At the HSE06+D3 level, alpha-tetrafluoromethane in #15 (at 2 GPa) shows a distance from C to its farthest first-shell neighbor of 1.324 Å and a relative volume change of -15.47 %.